Computed values

Q: What does optB88-vdW on rev-vdW-DF2 geometries give for an ordered monolayer of the carboxylic acid C11H5F17O2 (R-COOH → RCOO* + H*, R = 1H,1H,2H,2H-perfluorodecyl, H* on a surface anion) on bare tetragonal SrTiO3(001), TiO2-ended (remark: this kind of calculation missed its lab check)?
A: The most stable coverage by energy per molecule (among 1.65, 2.2 and 3.3) is 1.65 molecules/nm².

Task: estimate the r2SCAN+rVV10 on rev-vdW-DF2 geometries result for an ordered monolayer of the thiol C11H25NS (R-SH → RS* + ½ H2, R = 11-aminoundecyl) on (111) face of bare aluminum (remark: this kind of calculation missed its lab check).
Answer: most stable coverage by energy per molecule (among 3.63, 4.15 and 4.84) 3.63 molecules/nm²